First-principles data

Compound & Symmetry & System & Method & Remark & Result \\
\hline
Co4 Fe3 Sn1 & P4/mmm & - & AM05 & - & average DOS within approximately ±0.2 eV of the Fermi level 1.004 states/eV per atom; spin polarization near the Fermi level -62.46 %; largest on-site spin moment 2.754 μ_B \\
Cu4 Mn1 Zn5 & P4/mmm & - & MS-PBEl & - & net spin moment 0.3 μB per atom \\
Ga2Sc2Se3Te3 & P2/m & - & rVV10 & without LO-TO splitting & highest-frequency Γ mode without LO–TO splitting 270 cm⁻¹ \\
BeAu2SiTe4 & I-42m & - & PBEsol & - & heat of formation 0.0 eV per atom \\
O6 Sb2 Te1 & Cmce & - & LDA & doubtful: it includes the strain energy of another functional's geometry & heat of formation -1.5 eV per atom \\
Pd1 Se3 Si1 & C2/m & under uniaxial strain of +2% in the [100] direction, other dimensions fixed & HSE06 & - & computed bandgap energy 1.9 eV \\
Ir2 Ti1 & Pnma & - & HSE06 & - & average DOS within approximately ±0.4 eV of the Fermi level 0.438 states/eV per atom; G$_{H}$ 155.6 GPa; E$_{Hill}$ 397.4 GPa; ΔE relative to Cmmm 53.53 meV per atom; ν$_{VRH}$ 0.277; longitudinal sound speed in the polycrystalline material 5.503 km s⁻¹ \\
C1 Ge2 Si11 & Imm2 & (100) plane strained biaxially by +2.4% & MACE-MPA-0 (machine-learned potential) & - & elastic strain energy 11.67 meV per atom; average in-plane stress (tensile positive) 3.947 GPa \\
CsMg2Cu2As3 & Pmmm & at 1 GPa & MACE-MPA-0 (machine-learned potential) & - & V/N 24 Å³/atom \\
C10H12N4O5S & P1 & - & rVV10 & doubtful & average electron effective mass 8.69 m_0 \\
MnHg3Se4 & P-43m & no spin & PBEsol & - & average DOS within approximately ±0.4 eV of the Fermi level 0.611 states/eV per atom; E − E$_{FM}$ (FM-initialized reference) 1079 meV per Mn atom \\
AgTe2O5 & C2/c & +0.8% biaxial strain in the (001) plane & rev-vdW-DF2 & - & average DOS within approximately ±0.4 eV of the Fermi level 0.253 states/eV per atom; elastic strain energy 0.541 meV per atom; average in-plane stress (tensile positive) 0.847 GPa \\
Al2 Co1 Fe1 & I4$_{1}$/amd & - & PBEsol & - & net spin moment 0.1 μB per atom \\
Br1 I2 Nb1 O1 & C2/m & (010) plane strained biaxially by +0.5% & r²SCAN+D3(BJ) & - & a-axis length 14.21 Å; length of lattice vector b 3.848 Å; c lattice constant 12.27 Å; mass per unit volume 4.950 g cm⁻³; nearest-neighbor distance averaged over all atoms 2.376 Å; shortest Nb nearest-neighbour distance 1.928 Å \\
VWO4 & Pmc21 & on the lattice of TiVO4 & r²SCAN-L & - & net spin moment 0.3 μB per atom \\
Al2 Co2 W1 & I4/mmm & - & PBEsol & - & mass per unit volume 8.919 g cm⁻³; nearest-neighbor distance averaged over all atoms 2.401 Å; a-axis length 3.495 Å; c lattice constant 10.85 Å; ⟨d⟩ from the Al site to its 5 NNs 2.329 Å \\
Cu1 Y2 Zn2 & C2/m & - & HISS & - & computed bandgap energy 0.0 eV \\
C2 Sn2 Ti1 Zr3 & P3m1 & uniaxial [11$\bar{2}$0] strain of +3.6% & mTASK & - & computed bandgap energy 0.0 eV \\
F4 Xe1 & I4/m & - & evGW@r²SCAN & - & computed minimum direct band gap 8.897 eV \\
Co5 Cu2 Ru1 & Immm & +3% [001]/[100] shear strain & r²SCAN & - & net spin moment 1.4 μB per atom \\
Cu4 In1 Pt1 & P$\bar{6}$m2 & using the PtNi$_{4}$In cell parameters & PBEsol & - & average DOS within approximately ±0.2 eV of the Fermi level 0.358 states/eV per atom \\
Al2 Fe9 Ga1 & C2/m & atomic ordering with C2/m symmetry & HSEsol & - & computed bandgap energy 0.0 eV \\
TaV2Ti2Si10 & I4/mmm & - & MACE-MPA-0 (machine-learned potential) & - & bulk elastic modulus 170 GPa \\
Cu2 Ge1 Mg1 Te4 & Amm2 & - & SevenNet-l3i5 (machine-learned potential) & - & heat of formation -0.3 eV per atom \\